{"compound": "Si-doped wurtzite AlN with Si on 6.25% of cation sites and charge-compensating vacancies on 2.08% of cation sites", "system": "(0001) film at 0% biaxial strain, one quasi-random Al44Si3N48 cell, lowest unconstrained path found for polarization reversal in 48 formula units", "method": "r²SCAN+rVV10", "volume per cation at the transition state [Å3]": 20.89, "c/a ratio in the transition-state geometry": 1.627, "calculated Eg (at the transition state) [eV]": 3.39}
{"compound": "unmodified iridium (111)", "system": "ordered monolayer of the carboxylic acid C12H24O2 (R-COOH → RCOO* + ½ H2, R = undecyl), 3.93 molecules per nm², 1 per cell", "method": "rev-vdW-DF2", "remark": "this kind of calculation missed its lab check", "monolayer height, measured from the uncoated surface's highest atom to the molecules' highest atom with H omitted [Å]": 12.7}
{"compound": "C", "space_group": "P6₃/mmc", "system": "graphitic structure, in shear on (10-10) along [-12-10], other stresses relaxed", "method": "r²SCAN+rVV10", "remark": "past the first instability in r2SCAN+rVV10", "d(C–C) (most elongated C–C bond, shear strain γ = 21%) [Å]": 1.529, "d(C–C) (most elongated C–C bond, shear strain γ = 24.5%) [Å]": 1.553, "d(C–C) (most elongated C–C bond, shear strain γ = 25.4%) [Å]": 1.559, "d(C–C) (most elongated C–C bond, shear strain γ = 26.2%) [Å]": 1.567, "d(C–C) (most elongated C–C bond, shear strain γ = 28%) [Å]": 1.581, "d(C–C) (most elongated C–C bond, shear strain γ = 31.5%) [Å]": 1.611}
{"compound": "Cu occupying Sc sites at the coincidence-lattice interface of Al₃Sc(111) against Ta-terminated TaN(0001) (WC structure)", "system": "one solute atom per 0.87 nm², matched at 1:4 surface cells, rotated by 0°, TaN strained by -1.6% and -1.6%", "method": "r2SCAN", "remark": "not checked against measurements; an idealized interface, with no sites tried inside the TaN; the host has moments that may be an artifact; the conductor would break within itself first", "free surface segregation energy, bulk Al₃Sc substitutional site → Al₃Sc fracture surface (negative when surface-bound) [eV]": -0.54}
{"compound": "h-BN", "space_group": "P6₃/mmc", "system": "N-site vacancy next to a Be-for-B substitution, at the measured lattice, charge -1, spin 1/2, about C2v symmetry, nucleus: N with 3 B at 1.44 to 1.45 Å, 3.35 Å from the atom with the most spin, mean of 4 alike", "method": "HSE06", "¹⁴N HFC principal value Aii (lowest in magnitude) [MHz]": 1.50, "principal component of A(¹⁴N) with the second-largest magnitude [MHz]": 1.52, "largest-magnitude principal value of the ¹⁴N hyperfine tensor [MHz]": 2.83, "core spin-polarisation contribution to the ¹⁴N Fermi contact term [MHz]": -0.32}
{"compound": "a shorted capacitor of wurtzite Al0.67Sc0.33N (0001) between Ti-ended TiN(111) electrodes", "system": "8 cation planes thick, ordered alloy with zigzag chains of the rarer cation, rock-salt TiN strained to fit the film, single domain, with Ga in place of all the outermost cations at its top interface, polarized away from the top interface, at the interface that the polarization points away from", "method": "r²SCAN+rVV10", "remark": "not checked against measurements; the electrode is strained by up to 5.6%; an interface reacted", "number of contacts per unit area between film N and electrode Ti atoms [per nm²]": 32.6, "minimum distance between N in the film and Ti in the electrode [Å]": 2.15, "interatomic distance averaged over N(film)···Ti(electrode) contacts [Å]": 2.21, "number of contacts per unit area between film Ga and electrode Ti atoms [per nm²]": 25.3, "minimum distance between Ga in the film and Ti in the electrode [Å]": 2.54, "interatomic distance averaged over Ga(film)···Ti(electrode) contacts [Å]": 2.78}
{"compound": "ordered Hf₀.₅Zr₀.₅O₂", "space_group": "Cmmm", "system": "Ag-for-Zr substitution, in the growth that favours it most, with chemical potentials relative to the elements of 0 eV for Ag and -9.04 eV for Zr", "method": "r²SCAN with HSE06 band edges", "remark": "the host itself is unstable; the chemical potentials are unsure; not checked against measurements", "formation energy at the VBM for charge state +1 [eV]": 2.86, "formation energy at the VBM for charge state 0 [eV]": 3.82, "formation energy at the VBM for charge state -1 [eV]": 5.01, "formation energy at the VBM for charge state -2 [eV]": 7.03, "formation energy at the VBM for charge state -3 [eV]": 9.72, "formation energy ΔEf with the Fermi level at the center of the bandgap [eV]": 1.73}
{"compound": "zircon-type HfSiO₄", "system": "Si-on-Hf antisite defect next to a F-for-O substitution, charge -1", "method": "r2SCAN", "Bader charge on a single O atom at 3.6 Å from the defect centre [e]": -1.49, "mean QTAIM charge q(O) of 2 atoms 3.7 Å from the centre of the defect [e]": -1.49, "Bader charge on a single Hf atom at 3.7 Å from the defect centre [e]": 2.72, "Bader charge on a single Si atom at 4.0 Å from the defect centre [e]": 3.18}
{"compound": "CdTe", "system": "H interstitial next to an As-for-Te substitution, charge 0, atom: Cd with 1 As at 2.62 Å and 3 Te at 2.86 to 2.87 Å, 2.6 Å from the defect", "method": "HSE06 ΔSCF on r²SCAN geometries", "remark": "such values missed their lab check, which had only other elements", "Cd 3d core-level shift relative to the perfect crystal [eV]": -0.19}
{"compound": "(101)-oriented alpha-cristobalite SiO₂ with a silanol number of 4.9 OH/nm2 (all single silanols)", "system": "reaction O-BBr2* + H2O → O-BBr(OH)* + HBr (co-reactant's ligand exchange; following O-H* + BBr3 → O-BBr2* + HBr; the grafted B is bonded to one O of the surface), 1.63 nm² cell", "method": "HSE06-D3(BJ)//r²SCAN+rVV10 with a CCSD(T) cluster correction", "remark": "not checked against measurements", "reactant Ead (negative for exothermic adsorption) [eV]": -1.06, "E(separated products) − E(separated reactants) [eV]": -0.56, "ΔE_rxn from separated reactants to products still adsorbed on the surface [eV]": -0.90, "energy of desorption of the volatile reaction product [eV]": 0.34}
{"compound": "4H-SiC", "space_group": "P6₃mc", "system": "S-for-C substitution next to an O-for-C substitution, 4H polytype, charge +2, on the C site with 4 Si at 1.89 Å, atom: Si with 2 C at 1.87 to 1.88 Å, 1 O at 1.95 Å, 1 Si at 2.41 Å and 1 S at 2.46 Å, 2.0 Å from the defect", "method": "r²SCAN ΔSCF", "remark": "such values missed their lab check; the frozen core may make Si's shifts 10 to 20% too large", "Si 2p core-level shift relative to the same site in the perfect crystal [eV]": 1.23, "Si 2p core-level shift with respect to the site-averaged pristine bulk value [eV]": 1.25, "initial-state contribution to the Si 2p core-level shift relative to the same site in the perfect crystal [eV]": 1.47, "final-state relaxation contribution to the Si 2p BE shift from the perfect-lattice value at the same site [eV]": -0.24}
{"compound": "CH₃OH* → CH₃O* + H* on Rh(111) already carrying 3.0 × 10¹⁴ PF₃/cm²", "system": "1.01 nm² cell", "method": "harmonic transition-state theory on rev-vdW-DF2", "remark": "this method missed its lab check on clean surfaces' barriers", "log10 kf(200 °C) in s⁻¹": 5.8, "log10 kf(300 °C) in s⁻¹": 7.0, "log10 kf(400 °C) in s⁻¹": 7.9, "log10 of the reverse rate constant in s⁻¹ at 300 °C, per site at unit coverages": 5.7}
{"compound": "ZrO₂:(La,Ta) in the polar Pca2₁ phase, on 6.25% and 6.25% of cation sites respectively", "system": "clamped to the polar phase's (001) plane at -2% biaxial strain, in its own lowest orientation, one quasi-random Zr28La2Ta2O64 cell", "method": "r²SCAN+rVV10", "remark": "not checked against measurements", "short lattice constant of the pseudocubic cell [Å]": 4.995, "intermediate pseudocubic lattice constant [Å]": 5.185, "longest pseudocubic lattice parameter [Å]": 5.312}
{"compound": "amorphous In-Ga-Zn oxide (In:Ga:Zn = 1:3:6)", "system": "Ga atom (bonded to 4 O; 2.58 Å from the defect) at an O vacancy (charge +2; the missing O was bonded to 1 Ga and 3 Zn; nearest metals Zn at 1.7 Å, Ga at 2.3 Å, Ga at 2.6 Å, Zn at 2.8 Å and Zn at 2.8 Å)", "method": "HSE06 on r²SCAN geometries", "remark": "such values missed their lab check; a learned potential made the glass; includes a lasting rearrangement of the glass", "C_Q (e²qQ/h) of ⁷¹Ga [MHz]": 11.8}
{"compound": "β-Si3N4(0001) with 6.0 NH2 and 6.0 NH per nm²", "system": "C atom (in a molecule with no bond to the surface; bonded to 2 H and 2 C) of intact adsorbed (2,4-dimethylpentadienyl)(ethylcyclopentadienyl)ruthenium, coverage 0.67 per nm²", "method": "r²SCAN+rVV10", "minimum bond distance r_min(C–H) [Å]": 1.09, "maximum bond distance r_max(C–H) [Å]": 1.10, "shortest C–C bond [Å]": 1.50, "upper end of the C–C bond-length range [Å]": 1.53, "vertical position with respect to the top non-H surface atom prior to adsorption [Å]": 3.6}
{"compound": "glassy Sc₂O₃", "system": "one Kr atom", "method": "r²SCAN on r²SCAN+rVV10 geometries", "remark": "not checked against measurements; a learned potential made the glass", "binding energy at the deepest site in the host (free gas as zero, negative if bound, median across 5 cells) [eV]": 3.06}